| Compound | Space group | Case | Functional | Remark | Result |
|---|---|---|---|---|---|
| MoI2/Mo(110) | - | - | rev-vdW-DF2 | a bond is so stretched that an adsorbate may be little more than its pieces; some starts fell apart, so it may be short-lived | Bader charge on the adsorbate (net) -0.83 e; Δφ on adsorption at 1.12 nm² per adsorbate -0.64 eV; maximum harmonic vibrational wavenumber of the adsorbate 230 cm^-1 |
| a single Ru adatom on Cu(100) under 3% of biaxial tension | - | - | r2SCAN+rVV10 | the adatom is metastable, as it's lower once it enters or rearranges the surface | energy change on exchange with a surface atom -0.652 eV |
| initially bare GaN(10-10) surface at HCl coverage of 6.1 nm⁻² | - | removal of one surface atom as NH3(g), 0.99 nm² supercell | r2SCAN+rVV10 | not checked against measurements; an upper bound | energy required for removal at the least strongly held site found, any ligands being taken from the surface 4.64 eV |
| amorphous HfO2 with 6.7 OH per nm² | - | reaction MoCl5 → MoCl4* + Cl* at a full inhibitor layer of aniline (bound by aniline + OH* → C6H6N* + H2O; 4.2 per nm²), 1.19 nm² cell, gas at 10 Pa | transition-state theory on optB88-vdW//r2SCAN+rVV10 | not checked against measurements; an unconfirmed saddle; one patch of a glass that a learned potential made; the adsorbed precursor is ionized, so this holds only at about one per cell; with estimated vibrations | base-10 logarithm of the unimolecular rate constant from the adsorbed state in s⁻¹ at 400 °C -3.7 |
| gaseous SiBr(OMe) | - | name: bromo(methoxo)silicon | ωB97X-D3(BJ) | - | distance between Si and Br 2.284 Å; distance between Si and O 1.620 Å; θ_Br-Si-O 103 degrees |
| polar orthorhombic (Pca21) Hf0.75Zr0.25O2 with Sr on 3.12% of the cation sites and compensating vacancies on 1.56% of the O sites | - | stress-free, one quasi-random Hf23Zr8SrO63 cell | r2SCAN+rVV10 | - | mean Z* of Sr 2.65 e; mean Z* of Hf 5.21 e; mean Z* of Zr 5.25 e; mean Z* of O -2.61 e |
| Ge(100)-(2×1), with one H on each dimer atom | - | Hf atom (in C6H18HfN3; bonded to 3 N, and to Ge of the surface) of the adsorbed product of the step Ge-H* + Hf(NMe2)4 → Ge-Hf(NMe2)3* + HNMe2, coverage 0.78 per nm² | r2SCAN on r2SCAN+rVV10 geometries | the product may have lower forms; less sure, as electrons probably drifted into a level that the hole pulls down | net Bader charge of the core-ionized hafnium atom, core-hole charge included 2.00 e; extra electrons in the adsorbate's Bader volumes with the core hole relative to the ground state (overestimate of charge transfer) 0.44 |
| Nb | Im-3m | free-standing 1.17 nm thick (110) film, 5 atomic layers | PBEsol on rescaled r2SCAN geometries | not checked against measurements | formation energy per atom relative to the parent bulk crystal at 0 K 0.438 eV per atom; energy relative to bulk, normalised to the nominal surface area (T = 0 K) 2.30 J m-2 |
| amorphous In-Ga-Zn oxide (In:Ga:Zn = 1:2:1) | - | defect-free | LAK on r2SCAN geometries | such values missed their lab check; a learned potential made the glass | mean size of the quadrupole coupling C_Q of ⁶⁷Zn (highest of 4 quenched samples) 25.5 MHz; scatter (1σ) of the mean size of the quadrupole coupling C_Q of ⁶⁷Zn (over 4 quenched samples) 1.6 MHz; mean size of the quadrupole coupling C_Q of ⁷¹Ga (mean over 4 quenched samples) 16.5 MHz; mean size of the quadrupole coupling C_Q of ⁷¹Ga (lowest of 4 quenched samples) 15.6 MHz; mean size of the quadrupole coupling C_Q of ⁷¹Ga (highest of 4 quenched samples) 17.4 MHz; scatter (1σ) of the mean size of the quadrupole coupling C_Q of ⁷¹Ga (over 4 quenched samples) 0.9 MHz |
| Al/Sc-terminated Al3Sc(111) with one Al atom 4.9 Å below the surface replaced by Si | - | - | rev-vdW-DF2 | this method missed its lab check on pure metals | substitution energy of Si for Al relative to bulk Si and bulk Al 0.10 eV |
| wurtzite GaN with Sc on 8.33% of the cation sites | - | (0001) film at +3% biaxial strain, one quasi-random Ga44Sc4N48 cell | PBEsol | the same calculation in r2SCAN+rVV10 missed its lab check | high-frequency dielectric constant perpendicular to the c axis 6.24; electronic contribution-only relative permittivity ε∞,33, 3 ∥ c 6.28 |
| Co(0001) surface with an adatom | - | reaction Co* + Htfac(g) → Co(tfac)* + 0.5 H2(g) (tfac = trifluoroacetylacetonate) at the added Co atom (originally bonded to 3 Co), 1.31 nm² supercell | rev-vdW-DF2//r2SCAN+rVV10 | not checked against measurements | ligand-uptake reaction energy -1.14 eV |
| amorphous In-Ga-Zn oxide (In:Ga:Zn = 3:1:1) | - | In atom (bonded to 6 O at 2.12 to 2.40 Å), defect-free, quenched sample 4 | LAK on r2SCAN geometries | such values missed their lab check, which had only other elements; a learned potential made the glass | nuclear quadrupole interaction constant C_Q(¹¹⁵In) 204 MHz |
| amorphous phase of In-Ga-Zn-O with 5:1:3 cation stoichiometry | - | Ga atom (bonded to 4 O at 1.82 to 1.86 Å), defect-free, melt-quenched sample 3 | LAK on r2SCAN geometries | such values missed their lab check; a learned potential made the glass | ⁷¹Ga NMR quadrupolar coupling parameter C_Q -11.2 MHz |
| amorphous InGaZnO4 of low density (5.53 g/cm³) | - | In atom (bonded to 6 O; 3.42 Å from the defect) at interstitial H (charge -1; as a hydroxyl; nearest metals In at 2.6 Å, Ga at 2.6 Å, Ga at 3.1 Å, In at 3.3 Å and Ga at 3.4 Å) | r2SCAN | such values missed their lab check, which had only other elements; a learned potential made the glass; metals trap two of the electrons, and in HSE06 such forms are almost never as stable as charge +1 | nuclear quadrupole interaction constant C_Q(¹¹⁵In) 191 MHz; electric field gradient asymmetry parameter 0.41 |
| AlOF (amorphous) | - | ligand transfer F* + TiCl4 → Cl* + TiFCl3, which hands Cl to a top Al atom (originally bonded to 4 F and 2 O), 1.39 nm² supercell | transition-state theory on r2SCAN+rVV10 | this method missed its lab check on barriers; a higher saddle may lie on the way; a lower path may exist; one site of one small amorphous model; the barrier may be largely the molecule's release from another site; the products lie above the transition state; the starting site has a lower form | base-10 logarithm of the forward rate per unoccupied site in s⁻¹, from the gas at 1 Torr, 350 °C -1.7; log10 of the unimolecular rate constant in s⁻¹ at 150 °C, adsorbed state to transition state -7.2; log10 of the unimolecular rate constant in s⁻¹ at 250 °C, adsorbed state to transition state -3.5; log10 of the unimolecular rate constant in s⁻¹ at 350 °C, adsorbed state to transition state -1.1 |
| gas-phase dissociative ionization e⁻ + Mo(Me-amd)2 → Mo(Me-amd) + Me-amd⁺ (rearranged) + 2 e⁻ | - | Me-amd: N,N'-dimethylacetamidinato | r2SCAN-D4//ωB97X-D3(BJ) | not checked against measurements | thermochemical reaction threshold ΔE(0 K) 12.79 eV |
| Ga2O3 in the amorphous state | - | O atom (bonded to 3 Ga; 3.96 Å from the defect) at interstitial H (charge +1; as a hydroxyl; nearest metals Ga at 2.4 Å, Ga at 2.5 Å, Ga at 3.0 Å, Ga at 3.3 Å and Ga at 3.4 Å) | r2SCAN | not checked against measurements; a learned potential made the glass; without the cell's charged background, about 0.2 eV higher per unit of positive charge; with the core hole its sign may differ | O 1s BE shift (initial state only) vs. mean O BE of the defect-free film -0.28 eV; initial-state O 1s core-level binding energy shift relative to the same atom in the defect-free structure 0.12 eV |
| freestanding (111)-oriented ZrO2 thin film 5 cation layers thick, cut from the ferroelectric orthorhombic Pca2_1 phase | - | P ∥ c, 1×2 cell, 1 O²⁻ moved (P− face → P+ face) per 92 Å² | r2SCAN+rVV10 | not checked against measurements | average cation Bader charge in cation layer 1 (counted from the positive polar surface) 2.64 e; average cation Bader charge in cation layer 2 (counted from the positive polar surface) 2.67 e; average cation Bader charge in cation layer 3 (counted from the positive polar surface) 2.68 e; average cation Bader charge in cation layer 4 (counted from the positive polar surface) 2.68 e; average cation Bader charge in cation layer 5 (counted from the positive polar surface) 2.64 e |
| amorphous phase of In-Ga-Zn-O with 3:1:2 cation stoichiometry | - | Ga atom (neighbours O at 1.89, 1.90, 1.91 and 1.96 Å; H at 1.68 Å; nearest metal Zn at 3.04 Å; 1.68 Å from the defect) at interstitial H (charge -1; as H on metal; nearest metals Ga at 1.7 Å, In at 1.9 Å, Zn at 2.2 Å, Ga at 3.0 Å and In at 3.4 Å) | r2SCAN | not checked against measurements; a learned potential made the glass; the structure isn't a minimum in HSE06; usually not the lowest form at this charge; without the cell's charged background, about 0.2 eV higher per unit of positive charge; with the core hole its sign may differ | Ga 1s BE shift (initial state only) vs. mean Ga BE of the defect-free film 0.22 eV; initial-state Ga 1s core-level binding energy shift relative to the same atom in the defect-free structure -0.12 eV |
| gaseous MoO2(NH2)⁻ | - | singlet, anion of: amidodioxomolybdenum | ωB97M-V//ωB97X-D3(BJ) | - | S–T gap E_triplet − E_singlet (without ZPVE) 0.27 eV |
| HCO adsorbed on Ru(10-15) precovered with 0.6 cymene per nm² | - | 1.69 nm² cell, cymene: p-cymene | rev-vdW-DF2 | this method missed its lab check on clean surfaces; the search may have missed a lower arrangement of the layer | ΔE_form with CH4, H2O and H2 gases as the energy reference 0.63 eV |
| the reaction MoI3* → MoI2* + I* on Si-terminated tetragonal MoSi2(112) | - | - | harmonic transition-state theory on r2SCAN+rVV10//rev-vdW-DF2 | the same calculation in rev-vdW-DF2 missed its lab check on barriers | log10(k1/s⁻¹), forward step, T = 200 °C 12.1; log10(k1/s⁻¹), forward step, T = 300 °C 12.2; log10(k1/s⁻¹), forward step, T = 400 °C 12.2; log10(k_rev/s⁻¹) at 300 °C, per site at unit coverages 9.3 |
| gas-phase reaction V(iPr)Cl3 → VCl3 + iPr | - | - | a collision-limit estimate on PBE0-D3(BJ) | not checked against measurements | log10 of an upper bound on the high-pressure rate constant in s⁻¹ at 200 °C 2.7; log10 of an upper bound on the high-pressure rate constant in s⁻¹ at 300 °C 5.6; log10 of an upper bound on the high-pressure rate constant in s⁻¹ at 400 °C 7.6 |